Computed values

crystal	space group	method	result
Bi3TeCl7	P3m1, trigonal	r2SCAN+rVV10	electron occupation of the 6s subshell per bismuth atom 2.0; mean energy of the filled bismuth 6s states measured from the valence band edge -9.44 eV; electron occupation of the 6p subshell per bismuth atom 2.0; electron occupation of the 5s subshell per tellurium atom 1.9; mean energy of the filled tellurium 5s states measured from the valence band edge -9.59 eV; electron occupation of the 5p subshell per tellurium atom 4.2
manganese uranate	Imma, orthorhombic	r2SCAN+U	average atomic basin volume of manganese from Bader analysis 9.9 Å3; average atomic basin volume of uranium from Bader analysis 14.5 Å3; average atomic basin volume of oxygen from Bader analysis 13.5 Å3
PdRe2O8 (palladium rhenium oxide)	P-3, trigonal	r2SCAN+rVV10	electron occupation of the 4d subshell per palladium atom 8.3; mean energy of the filled palladium 4d states measured from the valence band edge -2.26 eV; electron occupation of the 5d subshell per rhenium atom 3.9; mean energy of the filled rhenium 5d states measured from the valence band edge -5.61 eV; electron occupation of the 2p subshell per oxygen atom 4.7; mean energy of the filled oxygen 2p states measured from the valence band edge -3.60 eV
CuGe3As4	Pmn21, orthorhombic	r2SCAN meta-GGA	avg. Bader charge (Cu) 0.23 e; avg. Bader charge (Ge) 0.45 e; avg. Bader charge (As) -0.40 e
Ni3Cr10O18 (nickel chromium oxide)	P-3, trigonal	r2SCAN+U shifted to the HSE06 gap	refractive index n (λ → ∞) 2.25; high-frequency dielectric constant ε∞ 5.04; refractive index at 589 nm 2.32; Δn(λ → ∞) 0.068; birefringence Δn at 589 nm 0.079; Abbe number 24
YTeCl	Pmmn	r2SCAN+rVV10	average atomic basin volume of yttrium from Bader analysis 15.6 Å3; average atomic basin volume of tellurium from Bader analysis 45.9 Å3; average atomic basin volume of chlorine from Bader analysis 35.9 Å3
RbCuBeSe2 (rubidium copper beryllium selenide)	Cmme, orthorhombic	r2SCAN shifted to the HSE06 gap	refractive index n (λ → ∞) 2.20; high-frequency dielectric constant ε∞ 4.84; refractive index at 589 nm 2.31; Δn(λ → ∞) 0.175; birefringence Δn at 589 nm 0.255; Abbe number 13
RbScSnI6 (rubidium scandium tin iodide)	P312, trigonal	r2SCAN+SOC	Eg (r2SCAN+SOC) 2.06 eV